Simulation summary

compound	case	functional	remark	¹⁷O C_Q [MHz]
In₂O₃ in the amorphous phase	O atom (bonded to 3 In; 2.87 Å from the defect) at two interstitial H from a split H2 (charge 0; as one H on metal and a hydroxyl; the metals nearest to either H are In at 1.9 Å, In at 2.1 Å, In at 2.6 Å, In at 2.6 Å and In at 3.1 Å)	LAK on r2SCAN geometries	such values missed their lab check; a learned potential made the glass; includes a lasting rearrangement of the glass	4.98
Ga₂O₃ in the amorphous phase	O atom (bonded to 3 Ga; 2.65 Å from the defect) at an O vacancy holding one H (charge +1; as H on metal; the missing O was bonded to 3 Ga; nearest metals Ga at 1.9 Å, Ga at 2.2 Å, Ga at 2.6 Å, Ga at 2.7 Å and Ga at 2.9 Å)	LAK on r2SCAN geometries	such values missed their lab check; a learned potential made the glass	4.92